Calculations on orthorhombic CoGe₂ (Cmce) (biaxial ε∥ = -0.5%, (001) plane) with PET-MAD-S 1.6 (machine-learned potential) yield a volume of 14 Å³ per atom.
With DFT-r2SCAN, we obtain for tetragonal ordered SrPd₂AsSb₀.₅P₀.₅ (P4mm) (biaxial ε∥ = +0.8%, (100) plane) a volume of 20 Å³ per atom.
With DFT-PBE, we obtain for cubic MgZr₃ (Pm3̄m) a volume of 22 Å³ per atom.
With PET-OMAD-S (machine-learned potential), we obtain for SnGeSc4Te8 (C222) (+1% biaxial strain in the (001) plane) a volume of 29 Å³ per atom.
Calculations on GaTa (Cmmm) (+3% uniaxial strain along [010]) with rSCAN yield a volume of 17 Å³ per atom.
Calculations on trigonal ordered W₀.₅Mo₀.₅Se₁.₅Te₀.₅ (P3m1) with PBE+D3(BJ) yield a volume of 21 Å³ per atom.
Calculations on tetragonal HfNbC₂ (P4/mmm) with r²SCAN+rVV10 yield a volume of 12 Å³ per atom.
Calculations on orthorhombic ordered In₀.₅Al₂.₅NAs₂ (Pmm2) with SevenNet-l3i5 (machine-learned potential) (remark: doubtful: it relaxed to a cell whose proportions differ from the given one's by over 8%) yield a volume of 19 Å³ per atom.
Calculations on trigonal GaB₂N₂As (P3m1) with PET-OMAD-S (machine-learned potential) yield a volume of 10 Å³ per atom.
With PET-OMat-S (machine-learned potential), we obtain for trigonal PdAuSn₂ (P3̄m1) (-1.5% uniaxial strain parallel to [0001]) a volume of 22 Å³ per atom.
With DFT (LDA), we obtain for rhombohedral LaY₄P₅ (R3̄m) a volume of 22 Å³ per atom.
With MACE-MPA-0 (machine-learned potential), we obtain for monoclinic ordered Si₀.₅Ge₀.₅ (P2₁/m) a volume of 22 Å³ per atom.